crystal  case  theory  remark  log10 hop frequency per second over the lowest barrier taking H₂ to one H bonded to a metal plus a hydroxyl, charge 0, 100 °C  log10 hop frequency per second over the lowest barrier taking H₂ to one H bonded to a metal plus a hydroxyl, charge 0, 250 °C  log10 hop frequency per second over the lowest barrier taking H₂ to one H bonded to a metal plus a hydroxyl, charge 0, 400 °C
molecule of H₂ occupying an interstice of a low-density amorphous InGaZnO₄ network (mass density 5.53 g/cm³)  void-adjacent site average  DD-PBE0 + transition-state theory with r²SCAN prefactors  a learned potential made the glass; not checked against measurements  2.7  5.2  6.5